crystal; symmetry; system; theory; result
CuInO; Aem2, orthorhombic; -0.5% uniaxial strain along [100]; DFT-PBEsol; "longest distance from In to its first shell of neighbours 2.557 Å; mean transverse strain 0.305 %"
AlIn3NSb3; Pmm2, orthorhombic; -; DFT-PBE; longest distance from In to its first shell of neighbours 2.829 Å
YZnIn; Imma; -3% uniaxial strain along [010]; DFT-PBE; "longest distance from In to its first shell of neighbours 3.382 Å; mean transverse strain 0.813 %"
InGaNAs; Pm; +0.5% biaxial strain in the (001) plane; DFT-PBE; "longest distance from In to its first shell of neighbours 2.501 Å; strain normal to the (001) plane -0.284 %"
In2Ga2AsSb3; Pm, monoclinic; -3% biaxial strain in the (100) plane; DFT (r2SCAN); "longest distance from In to its first shell of neighbours 2.796 Å; strain normal to the (100) plane 1.646 %"
Al4In4As7Sb; Pm, monoclinic; -0.5% biaxial strain in the (001) plane; DFT-PBE; "longest distance from In to its first shell of neighbours 2.809 Å; strain normal to the (001) plane 0.489 %"
Ga3InSb4; Amm2, orthorhombic; at 2 GPa; DFT (r2SCAN); "longest distance from In to its first shell of neighbours 2.758 Å; change in volume -3.671 %"
BiIn; Immm, orthorhombic; +0.5% uniaxial strain along [100]; DFT-PBEsol; "longest distance from In to its first shell of neighbours 3.292 Å; mean transverse strain -0.108 %"